DFT results

ordered Al0.25Ga0.75As [No. 8] by GFN1-xTB (tight binding) → volume 23.4 Å³ per atom
SiTe2 [No. 122], (110) face, 20.0 Å thick by PBEsol → electron affinity 4.55 eV
rock-salt TaC [Fm-3m], (110) surface, 9.5 Å film by PBEsol → density of states within about 0.2 eV of the Fermi level 0.381 states/eV per atom
TiWN [No. 8], Zr atom occupying a Ti lattice site (site 1 of 2), 11.1% Zr doping by LDA → density of states within about 0.4 eV of the Fermi level 0.403 states/eV per atom
KRb2AgCr2O8 [P-3m1] by vdW-DF-cx (remark: doubtful) → mean electron mass 5.09 electron masses
NiCoS2 [No. 164] by PBEsol → lattice constant a 3.359 Å, lattice constant c 5.058 Å, density 6.106 g/cm³, mean distance to the nearest neighbour 2.296 Å, shortest distance between two atoms 2.276 Å
Al2AsSb [R3m], neutral Al vacancy (next to 3 As and 1 Sb), 28-atom cell by r2SCAN → mean outward shift of the defect site's first shell of neighbours -0.107 Å, largest shift of a host atom 0.382 Å
Pb2STe [R-3m], P substituting for S, 1 in 7 by r2SCAN (remark: doubtful: it includes the strain energy of another functional's geometry) → substitution energy 1.78 eV
Th2Se3S3 [Pm] by r²SCAN+D3(BJ) → mean electron mass 0.58 electron masses
Mg5Zn2O7 [No. 2], neutral Zn antisite on the Mg site (site 3 of 3), 28-atom host supercell by PBE0@PBE → calculated widest gap near the Fermi level 5.139 eV, calculated gap between filled and empty levels 5.139 eV
tetragonal Nb5Ge3, Bi atom occupying a Ge lattice site (9-fold site), 16.7% Bi doping by rev-vdW-DF2 → density of states within about 0.4 eV of the Fermi level 0.525 states/eV per atom
InGaAlP3 [No. 156], (11-20) face, 4.0 Å thick by PBE → electron affinity 3.66 eV